Simulation summary

We ran LAK on r2SCAN geometries on an O atom (neighbours Ga at 1.93 Å (which has 4 O), Ga at 1.93 Å (4 O), Zn at 2.08 Å (3 O), Zn at 2.23 Å (4 O); 4.88 Å from the defect) at an O vacancy holding one H (charge 0; as H on metal; the missing O was bonded to 1 Ga and 3 Zn; nearest metals Ga at 1.7 Å, Zn at 2.0 Å, Zn at 2.8 Å, Zn at 3.1 Å and Ga at 3.5 Å) in amorphous oxide of Ga and Zn in the atomic ratio 1:2 (remark: not checked against measurements; a learned potential made the glass; the structure isn't a minimum in HSE06; it may ionize in a larger cell; this form is never the stable one in HSE06) and found that its A_iso(¹⁷O) is -98.0 MHz, its smallest-magnitude principal value of the ¹⁷O hyperfine tensor is -91.0 MHz, its principal ¹⁷O HFCC (middle in magnitude) is -91.0 MHz and its largest-magnitude principal value of the ¹⁷O hyperfine tensor is -111 MHz. When the reaction Nb(CH3O)5(g) + 2 SiH2I2(g) → NbSi2(s) + 5 HCHO(g) + 5/2 H2(g) + 4 HI(g) is calculated with CCSD(T) with measured sublimation enthalpies and rev-vdW-DF2's formation energy of the solid, the enthalpy of reaction at 298 K is 8.02 eV. We ran ωB97M-V/SMD//B3LYP-D4 on the first transition state of Si-O bond breaking in the aqueous etching of SiO2 by HF (modeled with the Si(OH)3-OSi(OH)3 cluster) (2 further explicit waters, etchant at 1 mol/L, associative path; at this point: Si-F forms and H transfer) and found that its Wiberg bond order (WBO) of the silicon–oxygen bond to the leaving group is 0.66, its IAO charge on the central Si atom is 1.92 e, its net atomic charge of the leaving O from IAO population analysis is -1.03 e and its forming-bond Si–F Wiberg index is 0.24. When hydrogen interstitial (H_i) in a-In-Ga-Zn-O with In:Ga:Zn = 1:4:1 is calculated with HSE06 (remark: a learned potential made the glass; not checked against measurements; in r2SCAN it would probably ionise first at some sites; a larger cell would probably lower r2SCAN's barrier at some sites), the std. dev. over sites of the lowest single-hop barrier, H from metal to hydroxyl, charge -1 is 0.38 eV. We ran RPBE on migration of Al along a Σ3 [1-10](112) symmetric tilt grain boundary in fcc-Rh (remark: the same calculation in r2SCAN missed its lab check) and found that its migration barrier of the Al_Rh–V_Rh complex in the [1-10] direction is 0.85 eV, its migration barrier of the Al_Rh–V_Rh complex in the [11-1] direction is 0.92 eV, its Al interstitial(cy) migration barrier along [1-10] is 1.02 eV and its Al interstitial(cy) migration barrier along [11-1] is 1.58 eV. When an In atom (with a share of the trapped electrons; neighbours O at 2.17, 2.23, 2.31 and 2.34 Å; nearest metal Ga at 2.76 Å; 1.94 Å from the defect) at an O vacancy holding one H (charge -1; as H on metal; the missing O was bonded to 1 In and 2 Ga; nearest metals Ga at 1.7 Å, Ga at 1.9 Å, In at 1.9 Å, In at 3.2 Å and In at 3.3 Å) in amorphous In-Ga oxide (In:Ga = 2:1) is calculated with LAK ΔSCF on r2SCAN geometries (remark: not checked against measurements; a learned potential made the glass; it may ionize in a larger cell; metals trap two of the electrons, and in HSE06 such forms are almost never as stable as charge +1; without the cell's charged background, about 0.2 eV higher per unit of positive charge), the indium 3d core-level binding energy minus its mean value in the film without defects is -0.18 eV. When atomic carbon incorporated interstitially just below the (0001)-oriented Ti surface (1.9 C/nm², most stable site at depth ≤ 2.15 Å) is calculated with rev-vdW-DF2 (remark: magnetic, but relaxed without spin), the maximum host-atom displacement Δr_max is 0.30 Å and the energy cost of distorting the host lattice is 0.37 eV. When a ferroelectric Pca2_1 Hf0.5Zr0.5O2(001) film sandwiched between Ti-terminated TiN(111) electrodes under short-circuit conditions (8 cation planes thick, ordered alloy, rock-salt TiN strained to fit the film, abrupt single-domain model, polarization counted from cubic fluorite, with La in place of all the outermost cations and 1/2 O removed for each outermost cation at its top interface, polarized toward the top interface) is calculated with r2SCAN+rVV10 (remark: not checked against measurements), the out-of-plane polarization Pz of the film's central structure, evaluated at zero field with cubic fluorite as the reference is 54.3 μC cm⁻², the out-of-plane strain at the film centre with respect to bulk constrained to the same in-plane lattice is 0.0 % and the bulk value of the average out-of-plane cation–anion polar shift is 0.29 Å.